{"formula": "Rh(acac)3(ads) → Rh(acac)2(ads) + acac(ads) on CO-precovered Rh(111) (3.8 CO/nm²)", "case": "1.57 nm² cell, acac: acetylacetonate", "xc": "optB88-vdW//rev-vdW-DF2", "remark": "the same calculation in rev-vdW-DF2 missed its lab check on clean surfaces' barriers; DFT didn't follow the whole path; the clean surface's value is doubtful", "ΔEa,app (covered − clean), with gas-phase reference states [eV]": -0.21}